r2SCAN+U gives CaCrO₂I (space group C2/m, no. 12) a formation energy from the elements of -2.33 eV/atom.
DFT-r2SCAN predicts that K₄Ru₂H₇P₄O₁₈ (space group P2₁/c, no. 14) has a formation energy from the elements of -1.86 eV/atom.
DFT-r2SCAN predicts that Sr₂FeIr₂ (space group Immm, no. 71) has a formation energy from the elements of -0.21 eV/atom.
DFT-r2SCAN gives RuZn₄ (space group I4/m, no. 87) a formation energy from the elements of -0.09 eV/atom.
r2SCAN+U+rVV10 gives KCuRhBr₆ (space group C2, no. 5) a formation energy from the elements of -0.78 eV/atom.
DFT-r2SCAN gives BaInIO6 (space group P312) a formation energy from the elements of -1.52 eV/atom.
r2SCAN+rVV10 gives C₁₂H₁₂BiCl₃N₂ (space group P-1, no. 2) a formation energy from the elements of -0.20 eV/atom.
DFT-r2SCAN predicts that Zr₃RhCu₂ (space group Cmmm, no. 65) has a formation energy from the elements of -0.35 eV/atom.
DFT-r2SCAN gives Y₂AuSi₂ (space group P4/mbm, no. 127) a formation energy from the elements of -0.84 eV/atom.
DFT-r2SCAN gives Sr₂PdAl₂ (space group C2/c, no. 15) a formation energy from the elements of -0.49 eV/atom.
DFT-r2SCAN predicts that AgTeO₄ (space group Cccm, no. 66) has a formation energy from the elements of -0.65 eV/atom.
DFT-r2SCAN gives NbVCAs (space group P-3m1) a formation energy from the elements of -0.66 eV/atom.
DFT-r2SCAN predicts that GeNb3(PO4)6 (space group R3) has a formation energy from the elements of -2.50 eV/atom.
r2SCAN+rVV10 gives Ba₃MnAmS₆ (space group R-3c, no. 167) a formation energy from the elements of -2.05 eV/atom.
DFT-r2SCAN predicts that CsHf2(AsO4)3 (space group R-3c) has a formation energy from the elements of -2.32 eV/atom.
DFT-r2SCAN gives Au₂RhIn (space group P4/mmm, no. 123) a formation energy from the elements of -0.24 eV/atom.
DFT-r2SCAN predicts that Mg₂Pt₃Si₅ (space group Cmc2₁, no. 36) has a formation energy from the elements of -0.51 eV/atom.
DFT-r2SCAN predicts that W2IrB2 (space group Immm) has a formation energy from the elements of -0.32 eV/atom.
DFT-r2SCAN predicts that Fe₂CrGe (space group I4/mmm, no. 139) has a formation energy from the elements of 0.06 eV/atom.
DFT-r2SCAN gives Mg5PdAl (space group P4/mmm) a formation energy from the elements of -0.22 eV/atom.
DFT-r2SCAN predicts that Sc11Mg9Rh4 (space group Cmmm) has a formation energy from the elements of -0.38 eV/atom.
DFT-r2SCAN gives Ge₁₃Si₁₆P₃ (space group P1, no. 1) a formation energy from the elements of 0.06 eV/atom.
r2SCAN+U gives NiFeIrO₆ (space group P-31c, no. 163) a formation energy from the elements of -1.01 eV/atom.
DFT-r2SCAN predicts that Zr3Nb3Ru10B4 (space group Amm2) has a formation energy from the elements of -0.65 eV/atom.